Computed values

We ran r2SCAN+rVV10 on F<sub>2</sub>H<sub>6</sub>N<sub>2</sub>Pb in C2/m, No. 12 and found that its energy spacing of the two uppermost valence bands is 1.95 eV.